Computed values

| Crystal | Symmetry | Case | Method | Result | observed |
|---|---|---|---|---|---|
| R8 Ge | R-3 | - | PET-MAD-S 1.6 (machine-learned potential) | shear modulus (VRH average) 42.45 GPa; isotropic Young's modulus in the Voigt–Reuss–Hill (VRH) scheme 102.7 GPa; E − E(P43212) -13.87 meV/atom; Voigt-Reuss-Hill Poisson ratio ν_VRH 0.210; estimated Vickers hardness (empirical correlation) 6.409 GPa; longitudinal wave speed cL in a polycrystal 4.479 km s⁻¹ | Ge (Fd-3m): shear modulus 54.5 GPa (isotropic aggregate from single-crystal data), Young's modulus 132 GPa, Poisson's ratio 0.28, microindentation hardness 800 kgf/mm² (single crystal), longitudinal speed of sound 5.18 km/s (293 K) |
| tetragonal Sr5Si3 | I4/mcm | +1.5% (001) biaxial strain | r²SCAN | energy relative to the unstrained structure 2.476 meV/atom; mean biaxial stress (tension positive) 0.883 GPa | - |
| Gd2SiWO8 | I-4 | at 4 GPa | SevenNet-0+D3(BJ) (machine-learned potential) | volume 11.8 Å^3/atom | - |
| cubic RuAl2 | Fm-3m | - | PET-OMat-S (machine-learned potential) | E_f -0.32 eV atom⁻¹ | - |
| tetragonal NbZrPb2O6 | P4/mmm | under 4 GPa pressure | r²SCAN | relative change in volume ΔV/V0 -2.088 % | - |
| tetragonal TiSnBa2O6 | P4/mmm | +1% uniaxial strain parallel to [100] | PBE | me* 0.29 m_0 | - |
| hexagonal Cu2TeSe | P-6m2 | under 6 GPa pressure | MACE-MPA-0 (machine-learned potential) | volume 21.1 Å^3/atom | - |
| hexagonal MoMnN2 | P-6m2 | keeping the WMoN2 lattice | PBE | magnetic moment 0.88 μ_B/atom | - |
| CrMoB8 | C2/m | - | PBEsol | mass density 4.959 g cm⁻³; avg. NN distance rNN 1.825 Å; lattice parameter a 7.425 Å; lattice parameter b 2.889 Å; lattice constant c 7.401 Å; β (conventional cell) 98.49 deg | - |
| normal spinel TiFe2O4 | - | - | r²SCAN | near-Fermi-level density of states (DOS, window half-width ≈ 0.4 eV) 0.433 states/eV per atom; near-EF spin polarization -100 %; maximum local spin moment 3.643 μ_B | TiFe2O4 (phase not stated): ordered moment 4.2 μB (for Fe, 4.2 K) |
| Sr2AlNbO6 | P4/mmm | -3% biaxial strain in the (100) plane | B3LYP | calculated Eg^dir 2.528 eV | - |
| monoclinic FeMo3N4 | P2/m | +1.5% uniaxial strain parallel to [010] | RPBE | magnetic moment 0.36 μ_B/atom | - |